Calculated properties

r²SCAN run on Ca3Hf2ZrAs6 [C2/m] finished: DOS at the Fermi level (SOC included) = 0.12 per eV per atom
r²SCAN run on orthorhombic Hf₂InMn₂ [Cmmm] finished: DOS at the Fermi level (SOC included) = 0.71 per eV per atom
r²SCAN+U run on monoclinic O₉Sr₃Ta₂Ti [C2/m] finished: DOS at the Fermi level (SOC included) = 0.14 per eV per atom
r²SCAN run on Hf2RuRh [Pmma] finished: DOS at the Fermi level (SOC included) = 0.71 per eV per atom, cohesive energy with SOC = 6.72 eV per atom
r²SCAN run on rhombohedral HfRu₄Sc₃ [R3̄m] finished: DOS at the Fermi level (SOC included) = 0.64 per eV per atom, cohesive energy with SOC = 5.97 eV per atom
r²SCAN run on tetragonal PPbPd₅ [P4/mmm] finished: DOS at the Fermi level (SOC included) = 0.39 per eV per atom
r²SCAN+U run on orthorhombic Ni₂O₆Pu [Pnnm] finished: DOS at the Fermi level (SOC included) = 0.33 per eV per atom
r²SCAN run on orthorhombic Mo₃Ta₄V [Pmmm] finished: DOS at the Fermi level (SOC included) = 0.74 per eV per atom
r²SCAN run on HfWFe4 [F-43m] finished: DOS at the Fermi level (SOC included) = 0.86 per eV per atom, cohesive energy with SOC = 5.33 eV per atom
r²SCAN run on tetragonal Al₂FeNiPt₂Ti₂ [P4̄m2] finished: DOS at the Fermi level (SOC included) = 0.50 per eV per atom, cohesive energy with SOC = 5.30 eV per atom
r²SCAN run on HfNb2Co9 [R-3m] finished: DOS at the Fermi level (SOC included) = 1.11 per eV per atom, cohesive energy with SOC = 5.11 eV per atom
r²SCAN run on La8IrIn3 [P63mc] finished: DOS at the Fermi level (SOC included) = 0.38 per eV per atom
r²SCAN run on tetragonal AuMg₂Ni [P4/mmm] finished: DOS at the Fermi level (SOC included) = 0.38 per eV per atom
r²SCAN run on cubic BFe₂Pt₆ [Fm3̄m] finished: DOS at the Fermi level (SOC included) = 0.32 per eV per atom, cohesive energy with SOC = 5.37 eV per atom
r²SCAN run on orthorhombic Ni₂Sn₂Y₃ [Immm] finished: DOS at the Fermi level (SOC included) = 0.46 per eV per atom
r²SCAN run on Ti3Rh2Pt [Cmmm] finished: DOS at the Fermi level (SOC included) = 0.85 per eV per atom, cohesive energy with SOC = 5.78 eV per atom
r²SCAN+rVV10 run on tetragonal Ga₂InTe₄ [P4̄2m] finished: DOS at the Fermi level (SOC included) = 0.37 per eV per atom
r²SCAN+rVV10 run on orthorhombic CsNiS₃U [Cmcm] finished: DOS at the Fermi level (SOC included) = 0.29 per eV per atom
r²SCAN run on tetragonal In₈PtY₂ [P4/mmm] finished: DOS at the Fermi level (SOC included) = 0.36 per eV per atom
r²SCAN run on orthorhombic Cr₂IrPt [Pmm2] finished: DOS at the Fermi level (SOC included) = 0.71 per eV per atom, cohesive energy with SOC = 4.92 eV per atom
r²SCAN run on monoclinic Al₁₁Mg₁₇Pt [Cm] finished: DOS at the Fermi level (SOC included) = 0.34 per eV per atom, cohesive energy with SOC = 2.65 eV per atom
r²SCAN+rVV10 run on orthorhombic MnS₃Sn [Pnma] finished: DOS at the Fermi level (SOC included) = 0.19 per eV per atom
r²SCAN run on K3Tl2PtO6 [C2/m] finished: DOS at the Fermi level (SOC included) = 0.32 per eV per atom
r²SCAN run on rhombohedral Cs₂O₁₂Te₃U [R3̄m] finished: DOS at the Fermi level (SOC included) = 0.09 per eV per atom